Simulation summary

1. Hf₂Si (hafnium silicide) in No. 140, uniaxial strain ε = -1.5% along [100]: r2SCAN volume per atom 18 Å³ per atom